{"formula": "W (wolfram)", "sg": "Im3̄m", "case": "tensile loading in the [221] direction, uniaxial stress state", "xc": "r2SCAN meta-GGA", "interatomic distance for the most elongated W–W neighbor pair under 12.5% tensile strain [Å]": 3.077, "interatomic distance for the most elongated W–W neighbor pair under 15% tensile strain [Å]": 3.144, "interatomic distance for the most elongated W–W neighbor pair under 17.5% tensile strain [Å]": 3.212, "interatomic distance for the most elongated W–W neighbor pair under 20% tensile strain [Å]": 3.278, "interatomic distance for the most elongated W–W neighbor pair under 22.5% tensile strain [Å]": 3.346, "interatomic distance for the most elongated W–W neighbor pair under 25% tensile strain [Å]": 3.414}